Calculated properties

When rhombohedral ZrTa$_2$Ir$_2$Ga$_2$ (R$\bar{3}$m) is calculated with PET-OMat-S (machine-learned potential), the lowest zone-center optical phonon frequency (negative if imaginary) is 81.47 1/cm. We ran optPBE-vdW on a sheet of CuB2C8N8 (remark: doubtful: it includes the strain energy of another functional's geometry) and found that its enthalpy of formation is 0.3 eV atom⁻¹. When the α-PbCl2-type MnF$_2$ (001) surface (thickness t = 6.9 Å) is calculated with r2SCAN (remark: not the ground state), the electron affinity χ is 3.4 eV. We ran DD-RSH-CAM on V$_{\mathrm{Se}}^{0}$ (site 1 of 4) in monoclinic ordered Cd$_{0.75}$Hg$_{0.25}$Se (Pm) (supercell of 32 atoms) and found that its calculated maximum gap around the Fermi energy is 2.055 eV and its calculated ε(lowest unoccupied) − ε(highest occupied) is 2.055 eV. When the perovskite InCrO$_3$ (001) surface (thickness t = 10.3 Å) is calculated with r2SCAN (remark: not the ground state), the surface energy per unit area is 1.7 J m⁻². We ran PBEsol on monoclinic Cd$_4$HgS$_2$Se$_3$ (Cm) and found that its atomic volume is 27 Å^3/atom. We ran PBEsol on V$_{\mathrm{Mg}}^{0}$ in tetragonal MgCrPd$_6$ (P4/mmm) (32-atom host supercell, chemical potentials taken from the elemental phases) and found that its defect formation energy is 3.3 eV. We ran HSE06 on S substituting for O (site 1 of 2) in Ir2CuO6 (P42/mnm) (1 in 24) (remark: doubtful: the cells may differ in a second way, such as a distortion that only some of them made, so their differences needn't come from the stated change) and found that its substitution energy is 1.3 eV. When tetragonal La$_2$RuPt$_3$As$_4$ (P$\bar{4}$m2) is calculated with HSE03, the density of states within about 0.4 eV of the Fermi energy is 0.382 states/eV per atom. When Br$_{\mathrm{O}}$ (site 1 of 3) in a sheet of AsO$_2$ (substituted fraction x = 1/16) is calculated with LDA (remark: doubtful), the IP is 6.3 eV. We ran optPBE-vdW on a thin film exposing the (001) face of Y$_3$AlSe$_2$ (thickness ≈ 13 Å, indices referred to the ordered cell, Lu substituted for the outermost Y) and found that its density of states within about 0.2 eV of the Fermi energy is 0.247 states/eV per atom. We ran HSE06 on the orthorhombic BaAg$_2$GeS$_4$ (001) surface (I222) (thickness t = 11.9 Å) and found that its surface energy per unit area is 0.3 J m⁻². When tetragonal LaTiSnO$_6$ (I$\bar{4}$) is calculated with MACE-MPA-0 (machine-learned potential), the enthalpy of formation is -2.5 eV atom⁻¹. We ran PBEsol on the trigonal Hf$_2$TaC$_2$N (11$\bar{2}$0) surface (P3m1) (thickness t = 4.8 Å) and found that its WF is 3.8 eV. We ran HSE06 on In$_{\mathrm{Al}}$ in trigonal Sc$_3$CoAl$_3$Sn$_2$ (P31m) (substituted fraction x = 1/9) and found that its substitution energy is 0.6 eV. When the tetragonal Ti$_3$Ni$_5$ (110) surface (P4/mmm) (thickness t = 4.3 Å) is calculated with HSE06, the calculated energy band gap is 0.0 eV. When Hf3Zr2S5Se5 (Cm) is calculated with sX-LDA, the calculated smallest direct gap is 1.038 eV and the harmonic average of the effective mass of holes over crystal directions is 0.303 m0. When S$_{\mathrm{Bi}}^{0}$ in triclinic SrBiBS$_4$ (P$\bar{1}$) (supercell of 28 atoms) is calculated with r2SCAN, the average nearest-neighbor outward relaxation at the defect site is -0.126 Å and the maximum host-atom displacement is 0.431 Å. We ran HSE12s on monoclinic CaMgAg$_2$Au$_3$ (C2) and found that its atomic volume is 20 Å^3/atom. When tetragonal Ca$_2$Mg$_5$Y (I4/mmm) is calculated with r2SCAN+D3(BJ)-ATM, the enthalpy of formation is -0.1 eV atom⁻¹. When the monoclinic Ag$_2$Al (010) surface (P2$_1$/m) (thickness t = 10.4 Å) is calculated with TM (remark: doubtful), the density of states within about 0.2 eV of the Fermi energy is 0.277 states/eV per atom. When Ti2Ru3BiSb (Cm) is calculated with PBEsol (remark: doubtful: the gap is so narrow that the bands may be inverted), the harmonic average of the effective mass of holes over crystal directions is 0.625 m0. We ran PBEsol on Ru$_{\mathrm{Ti}}^{0}$ in cubic TiTaMoRu (F$\bar{4}$3m) (32-atom host supercell, chemical potentials taken from the elemental phases) and found that its defect formation energy is 1.1 eV. When a neutral Mo vacancy (next to 8 Mo) in V3Mo5 (Im-3m) (32-atom cell) is calculated with r2SCAN, the density of states within about 0.4 eV of the Fermi energy is 0.751 states/eV per atom.